Simulation summary

Task: estimate the r2SCAN result for TiMoGe2Si2 in C2.
Answer: theoretical band gap E_g 0.00 eV

Task: estimate the revTPSS result for BeHg3SeTe3 in R3m (remark: doubtful: it includes the strain energy of another functional's geometry).
Answer: formation enthalpy -0.11 eV/atom

Q: What does EAM (force field) give for TaMoCo6 in P4/mmm?
A: The C44 is 111.6 GPa, the VRH Poisson's ratio is 0.366, the polycrystalline longitudinal sound velocity is 4.938 km/s, the polycrystalline transverse sound velocity is 2.271 km/s and the Debye temperature Θ_D from the average sound velocity is 330.1 K.

Q: What does r2SCAN give for BaTiNb2O8 in P-3m1 (-3% uniaxial strain parallel to [11-20])?
A: The cell length a is 5.801 Å, the lattice constant c is 7.089 Å, the ρ_calc is 4.108 g/cm^3, the mean nearest-neighbour distance is 1.918 Å, the minimum first-shell coordination distance d_min of Ti is 1.935 Å and the distance from titanium to the furthest atom in its first coordination sphere is 1.949 Å.

Task: estimate the PET-OMAD-S (machine-learned potential) result for NbW4Mo in C2/m (at a pressure of 6 GPa) (remark: without LO-TO splitting).
Answer: maximum zone-center phonon frequency (no LO-TO splitting) 272 cm⁻¹

Q: What does HSE06 give for RuAl3 in P4/nmm (remark: doubtful: differences from other cells or methods may come from unequal k-meshes, smearings or other settings)?
A: The average DOS within approximately ±0.2 eV of the Fermi level is 0.451 states/eV per atom.

Q: What does PBEsol give for MgCu2Ga in P4/mmm ([100], [001] shear strain component = +1.2%)?
A: The average DOS within approximately ±0.2 eV of the Fermi level is 0.272 states/eV per atom, the average Fermi velocity is 10.66 10⁵ m/s, the total energy per atom referenced to zero strain is 0.396 meV/atom and the shearing stress is 0.764 GPa.

Q: What does HSE06 give for CuAl4InO8 in R3m (remark: without LO-TO splitting)?
A: The maximum zone-center phonon frequency (no LO-TO splitting) is 762 cm⁻¹.

Task: estimate the LDA result for Al3NP2 in Imm2.
Answer: polycrystalline shear modulus in the Voigt-Reuss-Hill approximation 59.44 GPa, Young's modulus (Voigt–Reuss–Hill average) 152.0 GPa, VRH Poisson's ratio 0.279, empirically predicted hardness H_V 8.975 GPa and polycrystalline longitudinal sound velocity 8.489 km/s

Q: What does r2SCAN give for Al2Tl2SSe3 in P3m1 (-1% biaxial strain in the (0001) plane) (remark: without LO-TO splitting)?
A: The maximum zone-center phonon frequency (no LO-TO splitting) is 400 cm⁻¹.

Task: estimate the PBEsol result for Ag2CdSiO4 in I-42m (using the Ag2ZnSiO4 cell parameters) (remark: without LO-TO splitting).
Answer: maximum zone-center phonon frequency (no LO-TO splitting) 954 cm⁻¹

Task: estimate the PBEsol result for InAl2P2Sb in I-4m2 (at a pressure of 2 GPa).
Answer: cell volume per atom 24.1 Å³ per atom

Task: estimate the PBEsol result for La2Hf2O5Se2 in I4/mmm.
Answer: cell volume per atom 18.1 Å³ per atom

Task: estimate the r2SCAN result for SrCaZnAs2 in Cmc21 (-0.8% biaxial strain parallel to (100)) (remark: without LO-TO splitting).
Answer: maximum zone-center phonon frequency (no LO-TO splitting) 261 cm⁻¹

Q: What does r2SCAN give for ScZnAsO in R-3m?
A: The hole effective mass (harmonic mean over directions) is 0.292 m_e.

Q: What does r2SCAN give for SnPbGe4S2Te4 in Cm ((001) plane strained biaxially by +3%, remaining dimensions unchanged)?
A: The total energy per atom referenced to zero strain is 10.43 meV/atom and the average in-plane stress (σ_xx + σ_yy)/2 (tensile > 0) is 1.869 GPa.

Q: What does PBEsol give for ordered Mg0.5Zn0.5Cu in Fm-3m?
A: The cell volume per atom is 13.4 Å³ per atom.

Task: estimate the LDA result for Nb5Fe in P4/mmm (-0.8% biaxial strain parallel to (001)).
Answer: net magnetic moment μ 0.04 μ_B/atom

Q: What does r2SCAN give for TiB in Pnma?
A: The average DOS within approximately ±0.4 eV of the Fermi level is 0.491 states/eV per atom, the polycrystalline shear modulus in the Voigt-Reuss-Hill approximation is 201.0 GPa, the Young's modulus (Voigt–Reuss–Hill average) is 459.7 GPa, the VRH Poisson's ratio is 0.143, the polycrystalline longitudinal sound velocity is 10.26 km/s and the polycrystalline transverse sound velocity is 6.622 km/s.
Experimentally, TiB (Pnma) has a Young's modulus of 371 GPa.

Task: estimate the LAK result for La2RuAgC in P4/mmm.
Answer: cell volume per atom 23.5 Å³ per atom

Q: What does PBEsol give for AlGaN2 in R3m (-1.6% biaxial strain in the (0001) plane) (remark: without LO-TO splitting)?
A: The maximum zone-center phonon frequency (no LO-TO splitting) is 793 cm⁻¹.

Task: estimate the GFN1-xTB (tight binding) result for ordered WS0.75Se1.25 in P3m1 (remark: doubtful: it relaxed to a cell whose proportions differ from the given one's by over 8%).
Answer: cell volume per atom 18.1 Å³ per atom

Q: What does r2SCAN give for CuAg in Fd-3m?
A: The theoretical band gap E_g is 0.00 eV.

Task: estimate the HISS result for Cu3AgCl4 in I-42m.
Answer: theoretical band gap E_g 2.90 eV